{"compound": "LiSr4TaNb2O12", "space_group": "I4/mmm", "method": "MACE-MPA-0 (machine-learned potential)", "remark": "doubtful: the cell and its end members may not have kept one structure", "ΔH_mix relative to LiSr₄Ta₃O₁₂ (Im-3m) and LiSr₄Nb₃O₁₂ (Im-3m) [meV atom⁻¹]": -0.380}
{"compound": "In₇GaAs₇Sb", "space_group": "No. 8", "system": "point defect Zn_In (site 1 of 5), substitution level 1/14", "method": "HSE06 hybrid DFT", "remark": "doubtful: it includes the strain energy of another functional's geometry", "substitution energy [eV]": 0.78}
{"compound": "FeCo2Ge2", "space_group": "Pmma", "method": "DFT (PBEsol)", "incompressibility [GPa]": 188}
{"compound": "RbBe₄As₃", "space_group": "No. 123", "system": "neutral point defect V_Rb, cell size N_atoms = 32", "method": "DFT-LDA", "calculated widest DOS gap near the Fermi level E_F [eV]": 0.483, "calculated HOMO-LUMO gap [eV]": 0.000}
{"compound": "Ca₂PdIn", "space_group": "No. 123", "method": "OFR2", "remark": "doubtful: it includes the strain energy of another functional's geometry", "heat of formation [eV per atom]": -0.54}
{"compound": "Ca₂MnRh₃", "space_group": "No. 166", "system": "neutral point defect Rh_Mn, cell size N_atoms = 36", "method": "HISS", "mean density of states in a window of roughly ±0.4 eV centred on E_F [states/eV per atom]": 0.328, "spin polarization around the Fermi energy [%]": 1.65, "net magnetic moment of the simulation cell (spin only) [μ_B]": 2.94, "maximum atom-resolved spin moment [μ_B]": 4.227}
{"compound": "Hf₃Ta₄NbC₈", "space_group": "No. 10", "system": "point defect Sc_Ta (site 1 of 3), substitution level 1/8", "method": "r²SCAN+SOC", "remark": "doubtful: it includes the strain energy of another functional's geometry", "substitution energy [eV]": -0.56}
{"compound": "VMnFeCo", "space_group": "No. 216", "method": "r2SCAN meta-GGA", "remark": "doubtful", "a-axis length [Å]": 5.823, "D_calc [g/cm³]": 7.425, "mean NN distance [Å]": 2.521, "minimum distance between any two atoms [Å]": 2.521}
{"compound": "Zr₄Zn₃Al", "space_group": "No. 123", "method": "SevenNet-l3i5 (machine-learned potential)", "remark": "without LO-TO splitting", "maximum zone-center phonon frequency (no LO-TO splitting) [cm⁻¹]": 312}
{"compound": "Pt₂Ni₃B₂", "space_group": "No. 12", "system": "neutral point defect V_Ni (4-fold site), 35-atom cell, chemical potentials of the pure elements", "method": "r2SCAN meta-GGA", "ΔE_f [eV]": 0.76}
{"compound": "K2NiF6", "space_group": "Fm-3m", "system": "(110) surface, 11.4 Å film", "method": "r²SCAN+rVV10", "ionization potential [eV]": 8.57}
{"compound": "Zr₄PtCu (110) surface", "space_group": "No. 123", "system": "t_film = 7.0 Å", "method": "r²SCAN+SOC", "remark": "doubtful: it includes the strain energy of another functional's geometry", "surface formation energy [J/m²]": 1.81}
{"compound": "Mn4GaAl5", "space_group": "C2/m", "system": "(100) surface, 17.7 Å film", "method": "DFT (PBEsol)", "mean density of states in a window of roughly ±0.2 eV centred on E_F [states/eV per atom]": 0.705, "spin polarization around the Fermi energy [%]": -16.63, "maximum atom-resolved spin moment [μ_B]": 2.986}
{"compound": "Cd₂OS (110) surface", "space_group": "No. 36", "system": "t_film = 7.0 Å", "method": "r²SCAN+SOC", "remark": "doubtful: the cells may differ in a second way, such as a distortion that only some of them made, so their differences needn't come from the stated change", "electron affinity (EA) [eV]": 4.52}
{"compound": "UWC₂ (100) surface", "space_group": "No. 62", "system": "t_film = 11.2 Å", "method": "HSE06 hybrid DFT", "calculated bandgap energy [eV]": 0.00}
{"compound": "MgAl₂Se₄", "space_group": "No. 166", "system": "two-dimensional (2D) nanosheet, 1-layer", "method": "HLE17", "calculated smallest direct gap [eV]": 1.972}
{"compound": "Sc₃RuPd₂ (101) surface", "space_group": "No. 123", "system": "t_film = 9.2 Å", "method": "PET-OMAD-S (machine-learned potential)", "surface formation energy [J/m²]": 1.86}
{"compound": "Sc₂FePt (110) surface", "space_group": "No. 123", "system": "t_film = 11.2 Å", "method": "r²SCAN+rVV10", "surface formation energy [J/m²]": 1.64}
{"compound": "Ag₂HgGeSe₄ (100) surface", "space_group": "No. 121", "system": "t_film = 8.8 Å", "method": "vdW-DF-C09", "remark": "doubtful: it includes the strain energy of another functional's geometry", "surface formation energy [J/m²]": 0.65}
{"compound": "Co₆Hf₂ZrSi₆", "space_group": "No. 12", "system": "neutral point defect Zr_Hf, cell size N_atoms = 30", "method": "AM05", "mean density of states in a window of roughly ±0.4 eV centred on E_F [states/eV per atom]": 0.577}
{"compound": "Sc2Br2Cl", "space_group": "C2/m", "system": "neutral Sc interstitial, 30-atom cell", "method": "r²SCAN+D3(BJ)", "remark": "doubtful", "net magnetic moment of the simulation cell (spin only) [μ_B]": 1}
{"compound": "LaCoGe₂", "space_group": "No. 63", "method": "r2SCAN meta-GGA", "mean density of states in a window of roughly ±0.2 eV centred on E_F [states/eV per atom]": 0.541}
{"compound": "vanadium(II) oxide (VO)", "space_group": "No. 129", "system": "(100) facet, t_film = 12.6 Å", "method": "r²SCAN+D3(BJ)", "mean density of states in a window of roughly ±0.2 eV centred on E_F [states/eV per atom]": 0.439}
{"compound": "Sc₃Pd₂Ni", "space_group": "No. 164", "method": "DFT (PBEsol)", "mean density of states in a window of roughly ±0.4 eV centred on E_F [states/eV per atom]": 0.718, "arithmetic mean of the Voigt and Reuss shear moduli [GPa]": 44.47, "isotropic Young's modulus in the Voigt–Reuss–Hill (VRH) scheme [GPa]": 119.0, "C11 [GPa]": 184.1, "C12 [GPa]": 94.45, "C13 [GPa]": 89.34}